Simulation summary

When a neutral Zn antisite on the Pd site (site 2 of 2) in ordered Pd3Zn0.5Hg0.5 (space group P-6m2, no. 187) (24-atom simulation cell, with respect to the elemental phases) is calculated with r2SCAN (remark: doubtful: it includes the strain energy of another functional's geometry), the defect formation energy is -1.0 eV.
When a neutral vacancy on the N sublattice (site 2 of 4) in GeSi2N4 (space group P21/m, no. 11) (28-atom simulation cell, with respect to the elemental phases) is calculated with PBE+D3(BJ) (remark: doubtful: it includes the strain energy of another functional's geometry), the defect formation energy is 4.6 eV.
We ran PET-OMat-S (machine-learned potential) on a neutral native Ge interstitial in Al2Ca3Ge2 (space group Immm, no. 71) (35-atom simulation cell, with respect to the elemental phases) and found that its defect formation energy is 1.0 eV.
When a neutral native In interstitial in ordered InSe0.75S0.25 (space group P3m1, no. 156) (32-atom simulation cell, with respect to the elemental phases) is calculated with PBE+D3(BJ), the defect formation energy is 1.4 eV.
When a neutral vacancy on the Mo sublattice (site 1 of 2) in Mo2WTaSe8 (space group Pmm2, no. 25) (24-atom simulation cell, with respect to the elemental phases) is calculated with optB88-vdW (remark: doubtful: it includes the strain energy of another functional's geometry), the defect formation energy is 3.5 eV.
When a neutral Ru antisite on the Ni site in NiRuSi2 (space group Pmn21, no. 31) (32-atom simulation cell, with respect to the elemental phases) is calculated with PBE, the defect formation energy is 0.4 eV.
When a neutral vacancy on the P sublattice (next to 4 Nb and 2 Ta) in ordered Ta0.5Nb0.5P (space group Imm2, no. 44) (36-atom simulation cell, with respect to the elemental phases) is calculated with vdW-DF-C09 (remark: doubtful: it includes the strain energy of another functional's geometry), the defect formation energy is 4.6 eV.
When a neutral vacancy on the O sublattice (next to 1 Ge) in Zr2GeSiO8 (space group I-4, no. 82) (24-atom simulation cell, with respect to the elemental phases) is calculated with PBE, the defect formation energy is 3.6 eV.
When a neutral Se vacancy in Zn4S3Se (space group Amm2) (48-atom cell, from the pure elements) is calculated with PBE, the defect formation energy is 3.1 eV.
When a neutral vacancy on the N sublattice in ZrHfCN (space group P3m1, no. 156) (36-atom simulation cell, with respect to the elemental phases) is calculated with PBE (remark: doubtful: it includes the strain energy of another functional's geometry), the defect formation energy is 2.5 eV.
We ran PBEsol on a neutral vacancy on the Mg sublattice in MgGeN2 (space group R-3m, no. 166) (28-atom simulation cell, with respect to the elemental phases) and found that its defect formation energy is 5.2 eV.
We ran MACE-MPA-0 (machine-learned potential) on a neutral Au vacancy in Au3Cu (space group Pm-3m) (32-atom cell, Au-rich) and found that its defect formation energy is 0.7 eV.
We ran PBEsol on a neutral Si vacancy (site 2 of 2) in GeSi3O8 (space group C2) (24-atom cell, from the pure elements) (remark: doubtful: it includes the strain energy of another functional's geometry) and found that its defect formation energy is 14.5 eV.
We ran r2SCAN+D3(BJ) on a neutral S antisite on the Mo site in ordered Mo0.5W0.5S2 (space group P-6m2, no. 187) (24-atom simulation cell, with respect to the elemental phases) and found that its defect formation energy is 6.4 eV.
When a neutral vacancy on the Si sublattice (site 3 of 3) in SnSi5Ge6 (space group Pmm2, no. 25) (24-atom simulation cell, with respect to the elemental phases) is calculated with MACE-MPA-0 (machine-learned potential), the defect formation energy is 2.1 eV.
We ran MACE-MPA-0 (machine-learned potential) on a neutral vacancy on the Ta sublattice (14-fold site) in AgTa2 (space group Cmmm, no. 65) (supercell of 36 atoms, under silver-rich conditions) and found that its defect formation energy is 2.0 eV.
When a neutral O interstitial in HfZrSi2O8 (space group I-4m2) (36-atom cell, from the pure elements) is calculated with PBE (remark: doubtful: it includes the strain energy of another functional's geometry), the defect formation energy is 2.6 eV.
When a neutral vacancy on the Cu sublattice in Nb2CuKO6 (space group R32, no. 155) (40-atom simulation cell, with respect to the elemental phases) is calculated with MACE-MPA-0 (machine-learned potential), the defect formation energy is -1.2 eV.
When a neutral vacancy on the Mg sublattice (6-fold site) in TiZrMg4O8 (space group C2/m, no. 12) (28-atom simulation cell, with respect to the elemental phases) is calculated with MACE-MPA-0+D3(BJ) (machine-learned potential), the defect formation energy is 8.0 eV.
When a neutral Pd antisite on the Pt site in PdPtSi (space group I-4m2, no. 119) (24-atom simulation cell, with respect to the elemental phases) is calculated with AM05 (remark: doubtful: it includes the strain energy of another functional's geometry), the defect formation energy is 0.2 eV.
We ran PET-OMat-S (machine-learned potential) on a neutral Ge antisite on the Si site in WGeSi (space group I4mm, no. 107) (27-atom simulation cell, with respect to the elemental phases) and found that its defect formation energy is 0.6 eV.
We ran PBEsol on a neutral Co antisite on the Nb site in γ′-Co3Nb (supercell of 32 atoms, under cobalt-rich conditions) and found that its defect formation energy is 1.1 eV.
When a neutral vacancy on the Zr sublattice (site 2 of 2) in a sheet of Zr3S4Se2 (27-atom simulation cell, with respect to the elemental phases) is calculated with LDA (remark: doubtful: it includes the strain energy of another functional's geometry), the defect formation energy is 8.8 eV.
We ran PBEsol on a neutral vacancy on the Al sublattice in AlIn2Sb3 (space group P3m1, no. 156) (24-atom simulation cell, with respect to the elemental phases) (remark: doubtful) and found that its defect formation energy is 2.0 eV.